crystal & symmetry & case & expt. & functional & remark & result \\
\hline
PdAuAg$_{2}$In$_{6}$ & P2 & - & - & SCAN & doubtful: the k-mesh, or the interpolation on it, may be too coarse & near-Fermi-level density of states (DOS, window half-width ≈ 0.2 eV) 0.339 states/eV per atom \\
C$_{4}$Br$_{2}$F$_{6}$Te & C2/c & at 6 GPa & - & rev-vdW-DF2 & - & m$_{h}$* (harmonic average over directions) 1.388 m_e \\
Ti2CoSi2 & P4/mbm & - & - & SevenNet-0 (machine-learned potential) & - & Voigt–Reuss–Hill shear modulus 66.08 GPa; E$_{VRH}$ 174.6 GPa; single-crystal elastic constant C11 239.9 GPa; single-crystal elastic constant C12 146.2 GPa; single-crystal elastic constant C13 121.2 GPa; single-crystal elastic constant C33 216.4 GPa \\
NbZnNO & P4/nmm & - & - & HSE06 & - & formation enthalpy -0.61 eV/atom \\
Ni$_{3}$Co$_{4}$Al & P4/mmm & - & - & GGA-PBEsol & - & near-Fermi-level density of states (DOS, window half-width ≈ 0.2 eV) 1.209 states/eV per atom; spin polarisation near the Fermi level -64.91 %; maximum site-projected spin moment 1.497 Bohr magnetons \\
Zn$_{4}$P$_{6}$N$_{12}$O & I$\bar{4}$3m & - & - & DD-r2SCANH & - & computed direct gap E$_{g}$,dir 5.456 eV \\
AuIn$_{3}$As$_{2}$S$_{2}$ & P$\bar{4}$m2 & - & - & PET-MAD-S 1.6 (machine-learned potential) & without LO-TO splitting & highest phonon wavenumber at q = 0 (without LO–TO splitting) 285 cm^-1 \\
Ga$_{3}$Al$_{5}$N$_{7}$P & P3m1 & - & - & r²SCAN & - & near-Fermi-level density of states (DOS, window half-width ≈ 0.4 eV) 0.056 states/eV per atom \\
Ca$_{5}$Cd$_{4}$Sn & P4/mmm & - & - & GGA-PBEsol & - & near-Fermi-level density of states (DOS, window half-width ≈ 0.2 eV) 0.625 states/eV per atom \\
SrCaPd2Al6 & Amm2 & - & - & GGA-PBEsol & - & cell volume per atom 20.0 Å³ per atom \\
Sc2PSe & Pmmn & -0.75% biaxial strain in the (001) plane & - & GGA-PBEsol & - & cell volume per atom 18.7 Å³ per atom \\
Ag$_{2}$CdSnS$_{4}$ & Ama2 & - & Ag2CdSnS4 (phase not stated): formation enthalpy -383.3 kJ/mol, or -0.4966 eV/atom (298 K) & GGA-PBEsol & - & formation enthalpy -0.34 eV/atom \\
Zr$_{5}$TaGe$_{4}$ & P4/m & +1% biaxial strain in the (001) plane & - & r²SCAN & doubtful: the k-mesh, or the interpolation on it, may be too coarse & near-Fermi-level density of states (DOS, window half-width ≈ 0.2 eV) 0.640 states/eV per atom \\
C$_{5}$H$_{4}$N$_{2}$O$_{3}$Se$_{2}$ & P$\bar{1}$ & at 1.5 GPa & - & PBEsol+D3 & - & computed bandgap 2.03 eV \\
Ca$_{4}$ZnCu$_{5}$Sn$_{2}$ & Amm2 & - & - & HSE06 & - & near-Fermi-level density of states (DOS, window half-width ≈ 0.4 eV) 0.351 states/eV per atom \\
MgLuCu2 & Amm2 & - & - & r²SCAN & - & near-Fermi-level density of states (DOS, window half-width ≈ 0.2 eV) 0.553 states/eV per atom; Fermi-surface average of v$_{F}$ 5.239 10⁵ m/s; E − E(Fm$\bar{3}$m) 24.82 meV per atom \\